Computed values

* NH4BAsO4F (#9), p-type carriers: r2SCAN + spin-orbit coupling (remark: The holes are so heavy that they may hop rather than move in bands, which the calculation assumes) largest ratio of power factor to scattering time at 300 K 4.9 ×10¹⁰ W/(m K² s), largest ratio of power factor to scattering time at 600 K 4.4 ×10¹⁰ W/(m K² s), largest ratio of power factor to scattering time at 900 K 4.5 ×10¹⁰ W/(m K² s)
* AgHg2InTe4 (I-42m), holes: HSE06 + spin-orbit coupling maximum S²σ/τ at 900 K for abs(S) ≥ 100 μV/K 27 ×10¹⁰ W/(m K² s)
* Sr4V2O9 (#165), p-type carriers: HSE06 + spin-orbit coupling (remark: The holes are so heavy that they may hop rather than move in bands, which the calculation assumes) largest ratio of power factor to scattering time at 300 K 6.7 ×10¹⁰ W/(m K² s), largest ratio of power factor to scattering time at 600 K 7.0 ×10¹⁰ W/(m K² s), largest ratio of power factor to scattering time at 900 K 6.8 ×10¹⁰ W/(m K² s)
* GaSe2 (#2), electrons as charge carriers: r2SCAN + spin-orbit coupling (remark: The undoped crystal's own electrons and holes change the coefficient by 10 μV/K or more up to 10¹⁸ per cm³ at 900 K, and the second set's often at heavier doping and lower temperature too. Those values hang on the gap, and on giving electrons and holes the same relaxation time. r2SCAN usually makes a gap too narrow. HSE06 gives these bands a gap of 1.34 eV) largest ratio of power factor to scattering time at 300 K 5.8 ×10¹⁰ W/(m K² s), largest ratio of power factor to scattering time at 600 K 18 ×10¹⁰ W/(m K² s), largest ratio of power factor to scattering time at 900 K 42 ×10¹⁰ W/(m K² s)
* Sr3Ga2N4 (#52), electrons as charge carriers: r2SCAN + spin-orbit coupling largest ratio of power factor to scattering time at 300 K 2.1 ×10¹⁰ W/(m K² s), largest ratio of power factor to scattering time at 600 K 5.9 ×10¹⁰ W/(m K² s), largest ratio of power factor to scattering time at 900 K 10 ×10¹⁰ W/(m K² s)
* sodium cyanide phase III, electrons as charge carriers: HSE06 + spin-orbit coupling largest ratio of power factor to scattering time at 300 K 32 ×10¹⁰ W/(m K² s), largest ratio of power factor to scattering time at 600 K 65 ×10¹⁰ W/(m K² s), largest ratio of power factor to scattering time at 900 K 86 ×10¹⁰ W/(m K² s)
* shandite-type Pd3Pb2S2, p-type carriers: r2SCAN + spin-orbit coupling (remark: The undoped crystal's own electrons and holes change the coefficient by 10 μV/K or more up to 10²¹ per cm³ at 300 K, up to 10²¹ at 600 K and up to 10²¹ at 900 K, and the second set's often at heavier doping and lower temperature too. Those values, of which some even have their sign reversed, hang on the overlap, and on giving electrons and holes the same relaxation time. r2SCAN can close a real gap) largest ratio of power factor to scattering time at 300 K 2.0 ×10¹⁰ W/(m K² s), largest ratio of power factor to scattering time at 600 K 0.67 ×10¹⁰ W/(m K² s)
* Cu2O (Fd-3m), holes: HSE06 + spin-orbit coupling largest ratio of power factor to scattering time at 300 K 10 ×10¹⁰ W/(m K² s), largest ratio of power factor to scattering time at 600 K 31 ×10¹⁰ W/(m K² s), largest ratio of power factor to scattering time at 900 K 54 ×10¹⁰ W/(m K² s)
* wurtzite-stannite Ag2HgSnS4, electrons as charge carriers: r2SCAN + spin-orbit coupling (remark: The undoped crystal's own electrons and holes change the coefficient by 10 μV/K or more up to 10¹⁸ per cm³ at 600 K and up to 10¹⁹ at 900 K, and the second set's often at heavier doping and lower temperature too. Those values hang on the gap, and on giving electrons and holes the same relaxation time. r2SCAN usually makes a gap too narrow. HSE06 gives these bands a gap of 1.04 eV) largest ratio of power factor to scattering time at 300 K 1.1 ×10¹⁰ W/(m K² s), largest ratio of power factor to scattering time at 600 K 3.2 ×10¹⁰ W/(m K² s), largest ratio of power factor to scattering time at 900 K 5.9 ×10¹⁰ W/(m K² s)
* MgPtO3 (R3c), electrons: r2SCAN + spin-orbit coupling (remark: The undoped crystal's own electrons and holes change the coefficient by 10 μV/K or more up to 10¹⁸ per cm³ at 900 K, and the second set's often at heavier doping and lower temperature too. Those values hang on the gap, and on giving electrons and holes the same relaxation time. r2SCAN usually makes a gap too narrow. HSE06 gives these bands a gap of 2.71 eV) largest ratio of power factor to scattering time at 300 K 30 ×10¹⁰ W/(m K² s), largest ratio of power factor to scattering time at 600 K 60 ×10¹⁰ W/(m K² s), largest ratio of power factor to scattering time at 900 K 77 ×10¹⁰ W/(m K² s)
* La3YO6 (#148), p-type carriers: HSE06 + spin-orbit coupling (remark: The holes are so heavy that they may hop rather than move in bands, which the calculation assumes) largest ratio of power factor to scattering time at 300 K 9.0 ×10¹⁰ W/(m K² s), largest ratio of power factor to scattering time at 600 K 8.6 ×10¹⁰ W/(m K² s), largest ratio of power factor to scattering time at 900 K 8.6 ×10¹⁰ W/(m K² s)
* MgZn2F6 (#162), electrons as charge carriers: r2SCAN + spin-orbit coupling largest ratio of power factor to scattering time at 300 K 3.0 ×10¹⁰ W/(m K² s), largest ratio of power factor to scattering time at 600 K 8.3 ×10¹⁰ W/(m K² s), largest ratio of power factor to scattering time at 900 K 15 ×10¹⁰ W/(m K² s)